Cs₂ZrCl₄Br₂ (C2/m)
functional: r²SCAN
calculated band gap: 3.62 eV

Cu₂GaAlSe₃S (P1)
functional: HSE
calculated band gap: 1.98 eV

GaAlSe2 (P-6m2), on the lattice of GaAlTe2
functional: HSE06+D3
calculated band gap: 0.90 eV

MgThBr₆ (magnesium thorium bromide) (C2/m)
functional: DD-RSH-CAM
calculated band gap: 5.74 eV

Ti₂MnIr₂CuGa₂ (P-4m2)
functional: HSE
calculated band gap: 0.00 eV

ScGaN₂ (scandium gallium nitride) (Cm)
functional: TASK
calculated band gap: 3.05 eV

PtAu intermetallic (P6₃/mmc)
functional: GGA-PBEsol
calculated band gap: 0.00 eV
experimental value: Au0.5Pt0.5 (alloy): band gap = 0 eV (metallic, no gap)

MgGeP₂O₈ (C2/m), -1% uniaxial strain along [001]
functional: r2SCAN+D3(BJ)
calculated band gap: 4.35 eV

Ni₃Ga₂Al intermetallic (P-3m1)
functional: HSE
calculated band gap: 0.00 eV

CaMgSe₂ (calcium magnesium selenide) (R-3m)
functional: HSE
calculated band gap: 3.38 eV

Mg₃Cd₅S₈ (magnesium cadmium sulfide) (R3m)
functional: HSE12s+SOC
calculated band gap: 2.70 eV

CsGeTeS₂ (P1)
functional: optB88-vdW
calculated band gap: 0.97 eV